First-principles data

Within r²SCAN+rVV10, LaMo6Se4S4 in #1 is found to have an energy of formation of -1.0 eV/atom.
Within r²SCAN+rVV10, V4Zn5 in #139 is found to have a shear modulus of 60 GPa and a Young's modulus of 153 GPa.
Within r²SCAN, a (113) slab of Pd5InAs in #123 is found to have a work function of 4.8 eV.
Within r²SCAN, a neutral Ga vacancy in rhombohedral LaGaO3 in R-3c (Ga-rich) is found to have a defect formation energy of 9.1 eV.